Q: What does transition-state theory on optB88-vdW//r2SCAN+rVV10 (no better than guessing on published processes) give for the initial uptake of (1-ethyl-1,4-cyclohexadiene)(ethylbenzene)ruthenium after the inhibitor acetic acid (100 Pa; a layer with a one-molecule gap in each cell wherever it stays, which leaves SiOCH with none) on bare Ru(0001) versus methylated amorphous SiO2 (a model of SiOCH), with 2.8 Si-CH3 and 1.4 OH per nm² (precursor at 10 Pa) (remark: r2SCAN+rVV10 missed its lab check on sticking probabilities; first steps on ideal surfaces, not a film's selectivity; one patch of a glass that a learned potential made; the limits are for a further step that takes 1 s or no time; the slab may have a lower form; this approach missed its lab check on selectivity; uptake on Ru(0001) is rough; uptake on SiOCH may be too low)?
A: The log10 uptake-rate ratio, Ru(0001) over SiOCH, at 150 °C (lower bound) is -18.6, the log10 uptake-rate ratio, Ru(0001) over SiOCH, at 250 °C (lower bound) is -14.5, the log10 uptake-rate ratio, Ru(0001) over SiOCH, at 350 °C (lower bound) is -11.8, the upper limit of log10 of the uptake rate on Ru(0001) over that on SiOCH at 150 °C is -16.6, the upper limit of log10 of the uptake rate on Ru(0001) over that on SiOCH at 250 °C is -10.4 and the upper limit of log10 of the uptake rate on Ru(0001) over that on SiOCH at 350 °C is -7.0.

Q: What does LAK on r2SCAN geometries give for an O atom (bonded to 1 In, 1 Ga and 1 Zn at 1.80 to 2.11 Å) in amorphous InGaZnO4 of low density (5.24 g/cm³) (defect-free, quenched sample 4) (remark: such values missed their lab check; a learned potential made the glass)?
A: The C_Q(¹⁷O) is 4.31 MHz.

Q: What does r2SCAN-D4//PBE0-D3(BJ) give for the gas-phase reaction GeMe3(OPh) → GeMe3 + OPh (remark: not checked against measurements)?
A: The reaction enthalpy for bond cleavage at 298 K is 306.8 kJ mol⁻¹.

Task: estimate the B2GP-PLYP-D3(BJ)//ωB97X-D3(BJ) result for the gas-phase dissociative ionization e⁻ + TaF5(PMe3) → TaF4(PMe3)⁺ + F + 2 e⁻ (remark: not checked against measurements).
Answer: reaction threshold energy from thermochemistry at 0 K 12.24 eV

Task: estimate the r2SCAN+rVV10//rev-vdW-DF2 result for the reaction SiH2SiH2* → 2 SiH2* on Si-terminated hexagonal MoSi2(10-11) (remark: the same calculation in rev-vdW-DF2 missed its lab check; the saddle has no imaginary mode on a rigid slab).
Answer: activation energy (E_a) relative to the adsorbed reactant state 0.52 eV

Q: What does r2SCAN with HSE06 band edges give for Fe on Al's site in YAl3N4 in Cm (an ordered alloy, on the 2a site with 4 N neighbours at a mean 1.96 Å) (remark: less sure for a partly filled d or f shell; a charge may not be stable; the carriers may be the host's own; the host's gap may be too narrow; this method missed its lab check)?
A: The (2+/3+) thermodynamic transition level above the valence band edge is 0.06 eV and the (2+/3+) thermodynamic transition level below the conduction band edge is 3.65 eV.

Q: What does transition-state theory on rev-vdW-DF2//r2SCAN+rVV10 give for the reaction O-H* + Hf(NMe2)4 → O-Hf(NMe2)3* + HNMe2 (Hf(NMe2)4 = tetrakis(dimethylamido)hafnium) at a full inhibitor layer of ethanol (bound by EtOH + OH* → C2H5O* + H2O; 5.4 per nm²), less one molecule per cell, on amorphous Al2O3 surface bearing 7.2 OH groups per nm² (1.11 nm² cell, gas at 10 Pa) (remark: not checked against measurements; from a constrained structure, not a true saddle; one patch of a glass that a learned potential made; the slab has a lower form; with estimated vibrations)?
A: The log10[k(250 °C)/s⁻¹] for the adsorbed precursor state reacting is -4.5.

Q: What does PBEsol on rescaled r2SCAN geometries give for an isolated [001] wire in vacuum, 0.48 nm in diameter, of Ni2Si (dinickel silicide) in Pnma (12 atoms per repeat, as Ni8Si4) (remark: not checked against measurements)?
A: The formation energy per atom relative to the parent bulk crystal at 0 K is 1.372 eV/atom and the energy relative to bulk, normalised to the nominal surface area (T = 0 K) is 2.49 J/m^2.

Q: What does scalar-relativistic r2SCAN give for an isolated pair of neutral K and Pd atoms (lowest electronic state found)?
A: The highest occupied orbital eigenvalue ε_H at 1.2 Å is -3.32 eV, the highest occupied orbital eigenvalue ε_H at 1.3 Å is -3.23 eV, the highest occupied orbital eigenvalue ε_H at 1.4 Å is -3.16 eV, the highest occupied orbital eigenvalue ε_H at 1.5 Å is -3.11 eV, the highest occupied orbital eigenvalue ε_H at 1.6 Å is -3.10 eV and the highest occupied orbital eigenvalue ε_H at 1.8 Å is -3.13 eV.

Q: What does transition-state theory on rev-vdW-DF2//r2SCAN+rVV10 give for the reaction Ti(NMe2)4 → Ti(NMe2)3* + NMe2* (Ti(NMe2)4 = tetrakis(dimethylamido)titanium) at a full inhibitor layer of butanethiol (bound by BuSH → C4H9S* + ½ H2; 5.7 per nm²) on bare (0001) face of ruthenium (1.57 nm² cell, gas at 10 Pa) (remark: not checked against measurements; a surface atom is drawn up, over an unknown barrier; from a constrained structure, not a true saddle; the top may be a constrained point on the way into the layer; with estimated vibrations)?
A: The log10[k(250 °C)/s⁻¹] for the adsorbed precursor state reacting is -63.1.

Q: What does scalar-relativistic r2SCAN give for an isolated system of one neutral platinum atom and one neutral lead atom (lowest electronic state found)?
A: The highest occupied orbital eigenvalue ε_H at 1.6 Å is -4.43 eV, the highest occupied orbital eigenvalue ε_H at 1.8 Å is -5.10 eV, the highest occupied orbital eigenvalue ε_H at 2 Å is -5.35 eV and the highest occupied orbital eigenvalue ε_H at 2.2 Å is -5.21 eV.

Task: estimate the rev-vdW-DF2//r2SCAN+rVV10 result for the reaction toluidine → C7H8N* + H* (by C-H scission; toluidine = p-toluidine) on bare (111) face of copper (0.88 nm² cell) (remark: r2SCAN+rVV10 missed its lab check on barriers).
Answer: activation barrier from the adsorbed state 1.42 eV and apparent activation energy relative to the separated reactants 0.44 eV

Task: estimate the rev-vdW-DF2 result for atomic Co adsorbate on the CoSi2(111) surface with Si termination.
Answer: minimum adsorbate–surface Co–Si distance 2.18 Å and shortest bond between an Co atom of the adsorbate and an Co atom of the surface 2.51 Å

Q: What does r2SCAN-D4//ωB97X-D3(BJ) give for the dipolar dissociation (DD) channel e⁻ + SnOBr2 → O⁻ + [SnBr2]⁺ + e⁻ (gas phase) (remark: not checked against measurements)?
A: The reaction threshold energy from thermochemistry at 0 K is 10.42 eV.

Q: What does LDA give for Zn-Si co-doped wurtzite Al0.75Sc0.25N with 8.33% Zn and 8.33% Si on the cation sites (stress-free, one quasi-random Al28Sc12Si4Zn4N48 cell) (remark: the same calculation in r2SCAN+rVV10 missed its lab check)?
A: The electronic dielectric constant in the basal plane is 5.34 and the extraordinary component of the high-frequency dielectric tensor, E ∥ c is 5.62.

Task: estimate the LDA result for monoclinic (P21/c) HfO2 with La on 6.25% of the cation sites and compensating vacancies on 1.56% of the O sites (stress-free, one quasi-random Hf30La2O63 cell) (remark: not checked against measurements).
Answer: theoretical energy band gap (counting any defect levels) 3.55 eV